Simulation summary

With PBEsol, we obtain for Ta3P5 in Cmcm, orthorhombic a bulk modulus B of 109 GPa.

Calculations on gallium orthoniobate in F-43m, cubic with PBEsol yield a heat of formation of -2.29 eV/atom.

With r2SCAN, we obtain for Cr2Co in Fd-3m, cubic ((111) plane strained biaxially by -1.5%) a strain energy of 7.080 meV/atom and a mean in-plane normal stress in the tension-positive convention of -6.726 GPa.

Calculations on Ca3FeCu2O6 in C2/m, monoclinic with r2SCAN yield a N(E) within ~0.4 eV of EF of 0.138 states/eV per atom, a degree of spin polarisation around EF of -13.78 %, a highest Γ-point phonon frequency of the simulation cell of 606.3 cm^-1, a maximum spin magnetic moment on a single atom of 2.797 μ_B and a mixing enthalpy with respect to P4/mmm CaCuO2 and P4/mmm CaFeO2 of -35.51 meV/atom.